With r²SCAN, we obtain for NdTbO3 (P3m1) an orientationally averaged coefficient of linear thermal expansion αL at 300 K from fully quasiharmonic r²SCAN calculations of 11.6 ppm/K and a proportion of the positive part of the thermal expansion coefficient α at 300 K cancelled by phonons with Grüneisen parameter γ < 0, from the r2SCAN functional of 0.0 %. With r²SCAN, we obtain for Ag7Sn (P-6m2) a shear elastic modulus of 27 GPa and a Young's modulus of 75 GPa. With r²SCAN, we obtain for CaMgPt (Pnma) a min. plasma freq. over all directions of 4.11 eV, an intraband plasma frequency maximised over crystal directions of 4.48 eV, an rms group velocity of electrons at the Fermi energy of 6.77 10⁵ m/s, a bulk resistivity times mean free path, ρ0λ of 19.2 10⁻¹⁶ Ω m², a resistivity times electron mean free path along the axis where the product is smallest of 17.0 10⁻¹⁶ Ω m² and a resistivity–mean free path product along the least favorable axis of 21.0 10⁻¹⁶ Ω m². Calculations on NaLiTmTl5 (P4/mmm) with r²SCAN (remark: 4f moments left out) yield a net spin moment of 0.00 μB per atom.